Within r2SCAN, the titanium indium nitride Ti2InN [C2/m] is found to have a volume of 14.4 Å³ per atom.

Mo2SSe2Te [Pm] (+2% biaxial strain in the (001) plane) was studied in SevenNet-l3i5+D3(BJ) (machine-learned potential), where its energy relative to the unstrained cell equals 8.863 meV/atom and its mean in-plane stress, positive in tension equals 3.401 GPa.